Computed values

Within RPBE//rev-vdW-DF2, the surface reaction CH3CH(CH3)OH_ads → CH3CH(CH2)OH_ads + H_ads on Mo(110) with 5.3 × 10¹⁴ cm⁻² of preadsorbed Br (lateral cell area: 1.12 nm²) (remark: any barrier to entering the layer is left out) is found to have an Ea,app (from the gas-phase reactant) of 1.47 eV.